Simulation summary

- electron-impact dissociative attachment of NbFCl$_3$ gas forming NbCl$_3$ and F⁻: r²SCAN-D4//ωB97X-D3(BJ) (remark: not checked against measurements) thermochemical threshold energy at 0 K 2.41 eV
- ordered In$_{0.125}$Al$_{0.875}$N (space group Cm), cadmium-for-aluminum substitution (Cd$_{Al}$), ordered compound, not a random alloy, Wyckoff site 2a, 4 × N at d$_{avg}$ = 1.91 Å: r²SCAN with HSE06 band edges (remark: a further charge may be stable; this method missed its lab check) highest stable charge 0.00 e, lowest stable charge -1 e